DFT results

| formula | space group | theory | result |
|---|---|---|---|
| La2SnSi2 | P4/mbm | r2SCAN meta-GGA | lightness (L*) 78; colour parameter a* 0.00; CIELAB b* 1; C*_ab 2 |
| SnInMg₂Ba | P4/nmm | r2SCAN meta-GGA | spectral reflectance R(λ) at 450 nm 51 %; spectral reflectance R(λ) at 550 nm 48 %; spectral reflectance R(λ) at 633 nm 42 %; spectral reflectance R(λ) at 650 nm 41 % |
| lead chromate (PbCrO₄) | P2₁/c | r2SCAN meta-GGA | average Bader volume per Pb atom 20.1 Å³; average Bader volume per Cr atom 7.2 Å³; average Bader volume per O atom 15.2 Å³ |
| Sc5Se5S2 | C2/m | r2SCAN meta-GGA | number of electrons in occupied 3d states per Sc atom 1.7; number of electrons in occupied 4p states per Se atom 4.8; centroid of the occupied Se 4p PDOS (E_F = 0) -4.21 eV; number of electrons in occupied 3p states per S atom 4.8; centroid of the occupied S 3p PDOS (E_F = 0) -4.26 eV |